Simulation summary

Calculations on ZrB12 (space group Fm-3m, cubic) with DFT (PBEsol) yield a lowest Γ-point phonon frequency excluding acoustic modes (imaginary reported as negative) of 184.4 cm^-1.